First-principles data

Pu1 Zn2 [Fd-3m, No. 227] was studied in MACE-MPA-0 (machine-learned potential), where its Hill-averaged shear modulus GH equals 32.98 GPa, its VRH Young's modulus equals 86.17 GPa, its elastic constant C11 equals 135.9 GPa, its elastic constant C12 equals 43.36 GPa, its elastic constant C44 equals 26.22 GPa and its polycrystalline Poisson's ratio ν (Hill average) equals 0.306.

Hf1 Mo1 Nb1 [P4/nmm, No. 129] was studied in r²SCAN, where its atomic volume equals 18.4 Å^3/atom.